Simulation summary

r²SCAN run on threefold-coordinated Ge atom with one dangling bond and three O neighbours, near the interface between GeO2 and Ge(001), 3.7 Å into the amorphous GeO2 from interface 2, total charge 0, reaction: Ge-H + HF → Ge-F + H2 (remark: one path at one site in one model; not checked against measurements) finished: initial-state energy relative to the isolated neutral passivated site and gas-phase HF = -0.50 eV, E(TS) w.r.t. isolated passivated site (q = 0) + gas-phase HF = 1.32 eV, energy of the final configuration relative to an isolated uncharged passivated centre and one HF molecule in vacuum = -0.41 eV, reaction energy at infinite separation of reactants and products = -0.36 eV
r²SCAN run on Si dangling bond bonded to two O atoms and one Si atom near the interface between SiO2 and Si(001) in model 2, 0.9 Å into the amorphous SiO2 from interface 1, total charge 0, reaction: Si-H + HF → Si-F + H2 (remark: one path at one site in one model; the reactants have a lower arrangement; not checked against measurements) finished: initial-state energy relative to the isolated neutral passivated site and gas-phase HF = -0.04 eV
HISS run on Si DB (Si_3 back-bonded) near SiO2/Si0.75Ge0.25(001), with Si0.75Ge0.25 strained to Si, 0.8 Å into the Si0.75Ge0.25 from interface 2, total charge 0, reaction: Si-H + HF → Si-F + H2 (remark: one path at one site in one model; not checked against measurements) finished: initial-state energy relative to the isolated neutral passivated site and gas-phase HF = 0.10 eV, E(TS) w.r.t. isolated passivated site (q = 0) + gas-phase HF = 1.76 eV, energy of the final configuration relative to an isolated uncharged passivated centre and one HF molecule in vacuum = -0.19 eV, reaction energy at infinite separation of reactants and products = -0.76 eV
RPBE run on Si3≡Si• dangling bond near the Si2N2O/Si(001) interface, 1.0 Å into the Si from interface 2, total charge 0, reaction: Si-H + HF → Si-F + H2 (remark: one path at one site in one model; the bonds that change differ from those named; not checked against measurements) finished: initial-state energy relative to the isolated neutral passivated site and gas-phase HF = 1.08 eV, E(TS) w.r.t. isolated passivated site (q = 0) + gas-phase HF = 2.52 eV, energy of the final configuration relative to an isolated uncharged passivated centre and one HF molecule in vacuum = 0.56 eV, reaction energy at infinite separation of reactants and products = -0.54 eV